DFT results

Within DFT-PBEsol, Zn3HgBe3Se7 (No. 160) is found to have a calculated minimum direct band gap of 0.805 eV. alpha-carbon tetrafluoride (No. 15) was studied in DFT (LDA), where its calculated minimum direct band gap equals 12.14 eV.